r2SCAN gives Tl2TiF6 (P-3m1) a calculated band-gap energy of 4.12 eV. r2SCAN+rVV10 gives Be4PTe2I (I-42m) a density of 4.43 g/cm^3, a formation energy with respect to competing phases of 61 meV atom⁻¹ and an E_coh of 3.59 eV per atom.